Task: estimate the DFT-r2SCAN result for the O-site F dopant in amorphous InGaZnO (In/Ga/Zn = 3/2/1) (at an O site originally bonded to Ga at 1.88 Å, Ga at 1.89 Å, In at 2.25 Å, In at 2.29 Å) (remark: a learned potential made the glass; not checked against measurements; one site in one model).
Answer: Fermi level, counted upwards from the conduction band minimum, at which the ion takes two electrons and parts into a neutral O vacancy and a distant ion (charge +1) 0.81 eV

Q: What does DFT-r2SCAN give for F on O's site in amorphous In2O3 (at an O site originally bonded to In at 2.05 Å, In at 2.11 Å, In at 2.20 Å, In at 2.23 Å) (remark: a learned potential made the glass; not checked against measurements; one site in one model)?
A: The Fermi level, counted upwards from the conduction band minimum, at which the ion takes two electrons and parts into a neutral O vacancy and a distant ion (charge +1) is 1.24 eV.

Q: What does DFT-HSE06 give for F_O in amorphous In-Ga oxide (In:Ga = 1:2) (at an O site originally bonded to Ga at 1.90 Å, Ga at 1.90 Å, Ga at 1.97 Å, In at 2.54 Å) (remark: a learned potential made the glass; not checked against measurements; one site in one model)?
A: The Fermi level, counted upwards from the conduction band minimum, at which the ion takes two electrons and parts into a neutral O vacancy and a distant ion (charge +1) is 0.45 eV.

Q: What does HISS give for F_O in amorphous In-Zn oxide (In:Zn = 1:2) (at an O site originally bonded to Zn at 1.93 Å, Zn at 2.07 Å, Zn at 2.07 Å, Zn at 2.15 Å, Zn at 2.16 Å) (remark: a learned potential made the glass; not checked against measurements; one site in one model)?
A: The Fermi level, counted upwards from the conduction band minimum, at which the ion takes two electrons and parts into a neutral O vacancy and a distant ion (charge +1) is 0.69 eV.

Task: estimate the DD-PBE0 result for F_O in amorphous In-Ga oxide (In:Ga = 3:1) (at an O site originally bonded to Ga at 2.01 Å, In at 2.07 Å, In at 2.08 Å, In at 2.28 Å) (remark: a learned potential made the glass; not checked against measurements; one site in one model).
Answer: Fermi level, counted upwards from the conduction band minimum, at which the ion takes two electrons and parts into a neutral O vacancy and a distant ion (charge +1) 0.31 eV

Q: What does DFT-HSE06 give for F_O in amorphous Ga-Zn oxide (Ga:Zn = 1:1) (at an O site originally bonded to Ga at 1.83 Å, Ga at 1.84 Å, Zn at 1.98 Å) (remark: a learned potential made the glass; not checked against measurements; one site in one model; includes a lasting rearrangement of the glass)?
A: The Fermi level, counted upwards from the conduction band minimum, at which the ion takes two electrons and parts into a neutral O vacancy and a distant ion (charge +1) is -0.06 eV.

Q: What does DD-PBE0 give for chlorine substituting for oxygen in amorphous InGaZnO4 (at an O site originally bonded to Ga at 1.86 Å, Zn at 1.97 Å, In at 2.21 Å) (remark: a learned potential made the glass; not checked against measurements; one site in one model; includes a lasting rearrangement of the glass)?
A: The Fermi level, counted upwards from the conduction band minimum, at which the ion takes two electrons and parts into a neutral O vacancy and a distant ion (charge +1) is 0.05 eV.

Task: estimate the DFT-HSE06 result for F_O in amorphous Ga-Zn oxide (Ga:Zn = 2:1) (at an O site originally bonded to Ga at 1.82 Å, Ga at 1.95 Å, Zn at 1.98 Å) (remark: a learned potential made the glass; not checked against measurements; one site in one model).
Answer: Fermi level, counted upwards from the conduction band minimum, at which the ion takes two electrons and parts into a neutral O vacancy and a distant ion (charge +1) 0.18 eV

Q: What does HSE06 (relaxed in HSE06) give for the O-site F dopant in amorphous InGaZnO (In/Ga/Zn = 1/1/2) (at an O site originally bonded to Ga at 1.92 Å, Zn at 1.94 Å, Zn at 2.03 Å, In at 2.20 Å) (remark: a learned potential made the glass; not checked against measurements; one site in one model)?
A: The Fermi level, counted upwards from the conduction band minimum, at which the ion takes two electrons and parts into a neutral O vacancy and a distant ion (charge +1) is 0.45 eV.

Q: What does HSE06 (relaxed in HSE06) give for F on O's site in amorphous In-Ga oxide (In:Ga = 2:1) (at an O site originally bonded to Ga at 1.84 Å, In at 2.11 Å, In at 2.20 Å) (remark: a learned potential made the glass; not checked against measurements; one site in one model)?
A: The Fermi level, counted upwards from the conduction band minimum, at which the ion takes two electrons and parts into a neutral O vacancy and a distant ion (charge +1) is 0.98 eV.

Q: What does DD-PBE0 give for F on O's site in amorphous In-Ga-Zn oxide (In:Ga:Zn = 2:1:1) (at an O site originally bonded to Ga at 1.87 Å, In at 2.05 Å, In at 2.14 Å) (remark: a learned potential made the glass; not checked against measurements; one site in one model)?
A: The Fermi level, counted upwards from the conduction band minimum, at which the ion takes two electrons and parts into a neutral O vacancy and a distant ion (charge +1) is 0.19 eV.

Q: What does DD-PBE0 give for Cl_O in amorphous In-Ga oxide (In:Ga = 1:5) (at an O site originally bonded to Ga at 1.85 Å, Ga at 1.86 Å, In at 2.18 Å) (remark: a learned potential made the glass; not checked against measurements; one site in one model)?
A: The Fermi level, counted upwards from the conduction band minimum, at which the ion takes two electrons and parts into a neutral O vacancy and a distant ion (charge +1) is -0.22 eV.

Task: estimate the DFT-HSE06 result for the O-site F dopant in amorphous InGaZnO (In/Ga/Zn = 2/3/1) (at an O site originally bonded to Ga at 1.84 Å, Ga at 1.85 Å, In at 2.16 Å) (remark: a learned potential made the glass; not checked against measurements; one site in one model).
Answer: Fermi level, counted upwards from the conduction band minimum, at which the ion takes two electrons and parts into a neutral O vacancy and a distant ion (charge +1) 0.43 eV

Q: What does HISS give for Cl on O's site in amorphous In-Ga oxide (In:Ga = 1:1) (at an O site originally bonded to Ga at 1.83 Å, In at 2.09 Å, In at 2.10 Å) (remark: a learned potential made the glass; not checked against measurements; one site in one model; includes a lasting rearrangement of the glass)?
A: The Fermi level, counted upwards from the conduction band minimum, at which the ion takes two electrons and parts into a neutral O vacancy and a distant ion (charge +1) is 0.57 eV.

Task: estimate the DFT-r2SCAN result for Cl on O's site in amorphous In-Ga-Zn oxide (In:Ga:Zn = 3:1:1) (at an O site originally bonded to Zn at 2.07 Å, In at 2.12 Å, In at 2.16 Å, In at 2.22 Å) (remark: a learned potential made the glass; not checked against measurements; one site in one model).
Answer: Fermi level, counted upwards from the conduction band minimum, at which the ion takes two electrons and parts into a neutral O vacancy and a distant ion (charge +1) 0.54 eV

Task: estimate the DFT-HSE06 result for the O-site F dopant in amorphous InGaZnO (In/Ga/Zn = 3/1/2) (at an O site originally bonded to In at 2.03 Å, In at 2.05 Å, In at 2.08 Å) (remark: a learned potential made the glass; not checked against measurements; one site in one model).
Answer: Fermi level, counted upwards from the conduction band minimum, at which the ion takes two electrons and parts into a neutral O vacancy and a distant ion (charge +1) 0.28 eV